Calculated properties

Compound & Space group & Functional & V/N [A^3/atom] \\
\hline
Ti6AuTe2 & P-62m, hexagonal & r²SCAN & 18.4 \\